Q: What does SCAN+rVV10 give for tetragonal Ba3V2O7 [No. 139] (ferromagnetic)?
A: The density of states within about 0.4 eV of the Fermi level is 0.317 states/eV per atom, the spin polarisation near the Fermi level is 97.45 % and the largest spin moment on one atom is 1.040 μB.

Q: What does GGA-PBEsol give for triclinic Zr3CrSi4C8 [No. 1]?
A: The density of states within about 0.4 eV of the Fermi level is 0.318 states/eV per atom, the spin polarisation near the Fermi level is 11.43 % and the largest spin moment on one atom is 0.423 μB.